Calculated properties

cerium hafnium vanadium nitride Ce2HfVN5 (space group Cmc21) | DFT-r2SCAN | electrons per atom (filled shells, V 3d): 3.2 | band centre from the Fermi level (filled shells, V 3d): -3.81 eV | electrons per atom (filled shells, N 2p): 4.0 | band centre from the Fermi level (filled shells, N 2p): -3.66 eV
potassium strontium copper iodide KSrCuI4 (space group P21/m) | r²SCAN+rVV10 | electrons per atom (filled shells, K 3p): 6.0 | band centre from the valence band top (filled shells, K 3p): -14.04 eV | electrons per atom (filled shells, Cu 3d): 9.9 | band centre from the valence band top (filled shells, Cu 3d): -0.99 eV | electrons per atom (filled shells, I 5p): 5.6 | band centre from the valence band top (filled shells, I 5p): -2.54 eV
tin molybdenum oxide SnMoO2 (space group P2/c) | r²SCAN+U | electrons per atom (filled shells, O 2p): 5.0 | band centre from the Fermi level (filled shells, O 2p): -4.92 eV
YSc2Zn2 (space group Cmcm) | DFT-r2SCAN | electrons per atom (filled shells, Y 4d): 2.6 | band centre from the Fermi level (filled shells, Y 4d): -1.59 eV | electrons per atom (filled shells, Sc 3d): 2.0 | band centre from the Fermi level (filled shells, Sc 3d): -1.15 eV | electrons per atom (filled shells, Zn 3d): 9.9 | band centre from the Fermi level (filled shells, Zn 3d): -7.21 eV
Cs2U2O5F2 (space group C2/m) | r²SCAN+U | electrons per atom (filled shells, Cs 5p): 5.9 | band centre from the valence band top (filled shells, Cs 5p): -7.57 eV | electrons per atom (filled shells, U 6d): 1.6 | band centre from the valence band top (filled shells, U 6d): -3.90 eV | electrons per atom (filled shells, U 5f): 2.5 | band centre from the valence band top (filled shells, U 5f): -1.60 eV
BaCaSi (space group Pnma) | DFT-r2SCAN | electrons per atom (filled shells, Ba 5p): 6.0 | band centre from the valence band top (filled shells, Ba 5p): -13.76 eV | electrons per atom (filled shells, Si 3p): 4.4 | band centre from the valence band top (filled shells, Si 3p): -0.83 eV
cesium plutonium tin selenide CsPuSnSe3 (space group P21/m) | r²SCAN+rVV10 | electrons per atom (filled shells, Cs 5p): 6.0 | band centre from the valence band top (filled shells, Cs 5p): -9.27 eV | electrons per atom (filled shells, Pu 6d): 2.0 | electrons per atom (filled shells, Pu 5f): 5.3 | band centre from the valence band top (filled shells, Pu 5f): -0.82 eV | electrons per atom (filled shells, Sn 5s): 1.6
Y4P3S (space group I4/mmm) | DFT-r2SCAN | electrons per atom (filled shells, Y 4d): 2.0 | electrons per atom (filled shells, P 3p): 4.0 | band centre from the Fermi level (filled shells, P 3p): -3.05 eV | electrons per atom (filled shells, S 3p): 4.7 | band centre from the Fermi level (filled shells, S 3p): -4.96 eV
Rb3MnO3 (space group P21/c) | r²SCAN+U | electrons per atom (filled shells, Rb 4p): 5.9 | band centre from the valence band top (filled shells, Rb 4p): -11.12 eV | electrons per atom (filled shells, Mn 3d): 5.0 | band centre from the valence band top (filled shells, Mn 3d): -3.07 eV | electrons per atom (filled shells, O 2p): 5.2 | band centre from the valence band top (filled shells, O 2p): -2.15 eV
yttrium rhodium phosphide Y5Rh19P12 (space group P-62m) | DFT-r2SCAN | electrons per atom (filled shells, Y 4d): 2.2 | band centre from the Fermi level (filled shells, Y 4d): -3.41 eV | electrons per atom (filled shells, Rh 4d): 8.2 | band centre from the Fermi level (filled shells, Rh 4d): -3.43 eV | electrons per atom (filled shells, P 3p): 3.5 | band centre from the Fermi level (filled shells, P 3p): -5.49 eV
LaAlH6 (space group R-3m) | DFT-r2SCAN | electrons per atom (filled shells, La 5d): 1.8 | band centre from the valence band top (filled shells, La 5d): -2.52 eV | electrons per atom (filled shells, La 4f): 0.2 | band centre from the valence band top (filled shells, La 4f): -1.13 eV | electrons per atom (filled shells, Al 3p): 1.8 | band centre from the valence band top (filled shells, Al 3p): -3.10 eV
barium platinate (BaPtO3) (space group P63cm) | DFT-r2SCAN | electrons per atom (filled shells, Ba 5p): 5.9 | band centre from the valence band top (filled shells, Ba 5p): -11.68 eV | electrons per atom (filled shells, Pt 5d): 7.7 | band centre from the valence band top (filled shells, Pt 5d): -3.93 eV | electrons per atom (filled shells, O 2p): 5.0 | band centre from the valence band top (filled shells, O 2p): -3.37 eV
yttrium silver antimonide YAgSb2 (space group P4/nmm) | DFT-r2SCAN | electrons per atom (filled shells, Y 4d): 2.2 | band centre from the Fermi level (filled shells, Y 4d): -2.53 eV | electrons per atom (filled shells, Ag 4d): 9.8 | band centre from the Fermi level (filled shells, Ag 4d): -4.83 eV | electrons per atom (filled shells, Sb 5s): 1.6 | band centre from the Fermi level (filled shells, Sb 5s): -9.38 eV
Na3In(PO4)2 (space group C2/m) | DFT-r2SCAN | electrons per atom (filled shells, O 2p): 5.1 | band centre from the valence band top (filled shells, O 2p): -2.66 eV
lanthanum titanium oxide La2Ti4O11 (space group C2/c) | DFT-r2SCAN | electrons per atom (filled shells, La 5d): 1.1 | band centre from the valence band top (filled shells, La 5d): -2.48 eV | electrons per atom (filled shells, La 4f): 0.2 | band centre from the valence band top (filled shells, La 4f): -1.45 eV | electrons per atom (filled shells, Ti 3d): 2.0 | band centre from the valence band top (filled shells, Ti 3d): -2.70 eV
bismuth tungstate (Bi2WO6) (space group P42/mnm) | DFT-r2SCAN | electrons per atom (filled shells, Bi 6s): 1.8 | band centre from the valence band top (filled shells, Bi 6s): -8.48 eV | electrons per atom (filled shells, Bi 6p): 1.2 | band centre from the valence band top (filled shells, Bi 6p): -4.55 eV | electrons per atom (filled shells, W 5d): 3.1 | band centre from the valence band top (filled shells, W 5d): -4.91 eV